Zr2CoPtCu2In2 (P-4m2, tetragonal) was studied in DFT (PBEsol), where its bulk modulus B equals 154 GPa.